hexagonal LuPtIn (P-62m) (r2SCAN-optimized geometry) was studied in r2SCAN, where its mean Fermi velocity equals 5.23 ×10⁵ m/s. Within optB88-vdW//rev-vdW-DF2, the reaction Ru(C6H6)(chd)* + O* → Ru(chd)* + cyclo[CH(O)CHCHCHCHCH]* on Ru(10-15) (chd: 1,3-cyclohexadiene) (remark: the same calculation in rev-vdW-DF2 missed its lab check; an earlier saddle may be higher) is found to have an activation barrier from the separately adsorbed reactants of 2.07 eV. single Ga vacancy in a freestanding GaSe monolayer was studied in dielectric-dependent range-separated hybrid r2SCAN (remark: such values missed their lab check), where its transition level above valence band (+1/0) equals 1.03 eV, its transition level below conduction band (+1/0) equals 2.70 eV, its transition level relative to the vacuum level (+1/0) equals -5.76 eV, its transition level above valence band (0/-1) equals 1.19 eV, its transition level below conduction band (0/-1) equals 2.55 eV and its transition level relative to the vacuum level (0/-1) equals -5.60 eV. The reaction Mo(CO)6 → Mo(CO)5* + CO* at a full inhibitor layer of hexanethiol (bound by HexSH → C6H13* + S* + ½ H2; 2.6 per nm²) on clean Mo(110) surface (A = 1.54 nm², P = 10 Pa) was studied in transition-state theory on r2SCAN+rVV10 (remark: not checked against measurements; from a constrained structure, not a true saddle; other bonds change too; the inhibitors move aside, over an unknown barrier; the product can fall back, so it assumes a further step that takes 1 s; the top may be a constrained point on the way into the layer; with estimated vibrations), where its log10 of the net rate per site in s⁻¹, ignoring competing reactions (150 °C) equals -1.7, its log10 of the net rate per site in s⁻¹, ignoring competing reactions (250 °C) equals -1.8 and its log10 of the net rate per site in s⁻¹, ignoring competing reactions (350 °C) equals -2.6. the gas-phase dissociative ionization e⁻ + IrCp(CO)(NH3) → IrCp(NH3) + CO⁺ + 2 e⁻ was studied in B2GP-PLYP-D3(BJ)//ωB97X-D3(BJ) (remark: not checked against measurements), where its thermochemical threshold energy at 0 K equals 17.20 eV. the aqueous cleavage of the Si-H bond of Si(AsH2)(SiH3)(OH)-H (a cluster model of silicon with arsenic) by F⁻ (associative pathway, 3 additional explicit waters, etchant concentration 1 mol/L) was studied in r2SCAN-D4/SMD//B3LYP-D4 (remark: this method missed its lab check; in ωB97M-V/SMD it lies below a neighboring minimum, so is no barrier from that side), where its Gibbs energy of the third transition state relative to the separated reactants (H transfer, 25 °C) equals 42.9 kJ/mol. A Cl atom (in C3H7Cl2Si; bonded to Si; accepting an H bond from O) of reacted Si(nPr)Cl3 (split into C3H7Cl2Si (on Hf and O) and Cl (on Hf)) on monoclinic HfO2(-111) hydroxylated to 2.3 bridged and 2.3 terminal OH groups/nm² (surface coverage 0.76 nm⁻²) was studied in HSE06 ΔSCF on r2SCAN+rVV10 geometries (remark: not checked against measurements; other products may be lower), where its core-level Cl 2p3/2 binding-energy shift (relative to Cl bonded to Si in gaseous Si(nPr)Cl3) equals -1.03 eV. the gas-phase reaction GaH3 + H2S → GaH2(SH) + H2 was studied in PBE0-D3(BJ) (remark: not checked against measurements; the barrier from the reactants' complex may be much higher), where its activation enthalpy at 298 K (one step, from separated reactants) equals 13.6 kJ/mol and its activation entropy at 298 K and 1 bar (one step, from separated reactants) equals -129 J/(mol K). Within HSE06, Sn at the Al position in rhombohedral LAO (R-3c) (remark: a further charge may be stable; this method missed its lab check) is found to have a highest stable charge of 1 e and a lowest stable charge of 0.00 e. a single Rh adatom at an A step (with a square microfacet), with Sn in every second site of its edge, of Rh(111) was studied in transition-state theory on r2SCAN+rVV10 with PBEsol's prefactor (remark: this method missed its lab check on barriers; the slab's magnetism may be an artefact; the added element's arrangement is assumed), where its rate per path of descending the step by a hop (25 °C) equals 0.0073 s⁻¹, its rate per path of descending the step by a hop (100 °C) equals 6.1 s⁻¹, its rate per path of descending the step by a hop (250 °C) equals 13000 s⁻¹ and its rate per path of descending the step by a hop (400 °C) equals 900000 s⁻¹. Within HSE06 (partly with r2SCAN force constants) + T-matrix and Boltzmann transport, a substitutional O impurity in cubic C (carbon) (Fd-3m) (neutral charge state, spin moment 2 μB, defect density 1×10²⁰ cm⁻³) (remark: the same calculation in r2SCAN missed its lab check; leaves out scattering by the defect's spin or reorientation; from a small supercell, whose images affect the defect strongly) is found to have a lattice thermal conductivity at 300 K (free paths limited by boundaries to 20 nm) of 64.3 W/(m K), a lattice thermal conductivity at 300 K (free paths limited by boundaries to 100 nm) of 176 W/(m K) and a lattice thermal conductivity at 300 K (free paths limited by boundaries to 1000 nm) of 388 W/(m K). Within HSE06-D3//r2SCAN+rVV10, iPrNH2 adsorbed on α-cristobalite SiO2(101) with 4.9 single silanols per nm² (undissociated, 0.61 molecules/nm²) (remark: the same calculation in r2SCAN+rVV10 missed its lab check) is found to have an adsorption energy (negative if bound) of -1.01 eV. wurtzite AlN with Zn on 16.7% of the cation sites and Ti on 16.7% of the cation sites ((0001) film at -3% biaxial strain, one quasi-random Al32Zn8Ti8N48 cell, single domain) was studied in PBEsol (remark: the same calculation in r2SCAN+rVV10 missed its lab check), where its piezoelectric constant d33,f of a clamped film (along its normal) equals 2.58 pm/V. Within LAK on r2SCAN geometries, a Ga atom (bonded to 4 O at 1.80 to 1.87 Å) in low-density non-crystalline InGaZnO4 (mass density 5.53 g/cm³) (sample 3, generated by quenching, no defect introduced) (remark: such values missed their lab check; a learned potential made the glass) is found to have a quadrupole coupling C_Q of ⁷¹Ga of 13.8 MHz. Within PBEsol ΔSCF on r2SCAN+rVV10 geometries, an I atom (bonded to Hf, and to W of the surface; one of 2 alike) of intact adsorbed HfI4 on bare W(110) (coverage 0.88 per nm²) (remark: not checked against measurements; partly dissociated, with a bond stretched by over 18%) is found to have a core-level I 3d5/2 binding-energy shift (relative to I bonded to Hf in gaseous HfI4, after adding the adsorbate-free surface's work function) of -1.41 eV. the MoH2⁻ + O dissociation channel of electron attachment to an isolated Mo(O)H2 molecule was studied in ωB97M-V//ωB97X-D3(BJ) (remark: not checked against measurements), where its thermochemical threshold energy at 0 K equals 5.33 eV. Within transition-state theory on ωB97M-V//r2SCAN+rVV10, the reaction C6H4N3* + H* → benzotriazole at a full inhibitor layer of benzotriazole (bound by benzotriazole + NH2* → C6H4N3* + NH3; 3.4 per nm²) on a-Si3N4 with 4.3 NH2/nm² and 4.3 NH/nm² (1.16 nm² surface unit cell) (remark: r2SCAN+rVV10 missed its lab check on layers' densities and losses; its edge-sharing tetrahedra may be unusually reactive; one patch of a glass that a learned potential made; the slab has a lower form) is found to have a Arrhenius activation energy of desorption of the gaseous product (250 °C) of 0.42 eV and a log10 of the rate constant of desorption of the gaseous product in s⁻¹ (250 °C) of 12.0. SiH2Cl adsorbed on Co/Si-terminated CoSi2(110) was studied in rev-vdW-DF2 (remark: this method missed its lab check), where its formation energy (against SiH4(g), HCl(g) and H2(g)) equals -1.85 eV. Within HSE06 + transition-state theory with r2SCAN prefactors, oxygen vacancy (V_O) in amorphous indium gallium zinc oxide with In:Ga:Zn = 5:1:6 (N = 162 atoms, sample 7) (remark: a learned potential made the glass; not checked against measurements; the highest saddle's energy is only estimated; corrected for the glass's own relaxation) is found to have an activation energy of the defect's diffusivity (charge +2, 100 to 400 °C) of 1.29 eV and a log10 of the diffusivity's Arrhenius prefactor in cm²/s (charge +2, 100 to 400 °C) of -1.4. Within r2SCAN, P42/nmc tetragonal Hf0.5Zr0.5O2, Lu on 6.25% of cation sites, compensating O vacancies on 1.56% of O sites (Hf15Zr15Lu2O63 SQS supercell, one configuration, matched to the polar phase's (111) plane at 0% biaxial strain, own lowest-energy orientation) (remark: the same calculation in r2SCAN+rVV10 missed its lab check) is found to have a mean static permittivity (at fixed strain) of 48.0, a static permittivity normal to the film (at fixed strain, with its fourfold axis at about 55° to the film's normal) of 44.7, a lowest principal static permittivity (at fixed strain) of 19.8, a middle principal static permittivity (at fixed strain) of 59.8 and a highest principal static permittivity (at fixed strain) of 64.4. A vacant O site in monoclinic gallium(III) oxide (charge +1, spin 1/2, on the O site with 3 Ga at a mean 1.91 Å, about Cs symmetry, nucleus: O with 3 Ga at 1.84 to 1.96 Å, 3.55 Å from the atom with the most spin, mean of 2 alike) was studied in PBEsol on HSE06 geometries (remark: this charge is never the stable one), where its isotropic ¹⁷O hyperfine coupling a equals -14.0 MHz, its axial ¹⁷O hyperfine coupling b (A∥ = a + 2b) equals -1.59 MHz, its quadrupole coupling eQVzz/h of ¹⁷O equals 5.67 MHz and its net spin on the atom (in its Voronoi cell) equals 0.014 electrons. Within ωB97M(2)//PBE0-D3(BJ), the gas-phase reaction Ta(NEt)F3 → Ta(NEt)F2 + F is found to have a bond dissociation enthalpy at 298 K of 619.5 kJ/mol. Ti-doped tetragonal ZrO2 (P42/nmc) with 6.25% of the cation sites substituted (Zr30Ti2O64 SQS supercell, one configuration, matched to the polar phase's (111) plane at -2% biaxial strain, own lowest-energy orientation) was studied in r2SCAN+rVV10, where its volume per cation site equals 33.44 Å³ and its mean in-plane stress (positive if tensile) equals -2.1 GPa. adsorbed N2 on tetragonal MoSi2(112) (Si termination, 9.7 N/nm² preadsorbed) (1.24 nm² surface supercell) was studied in rev-vdW-DF2 (remark: the surface itself rearranges; the layer has a lower arrangement that the search missed; may include a further rebuilding of the surface), where its net Bader charge on the adsorbate equals -0.01 e, its work function change on adsorption equals 0.01 eV and its highest harmonic wavenumber of the adsorbate equals 2350 cm-1.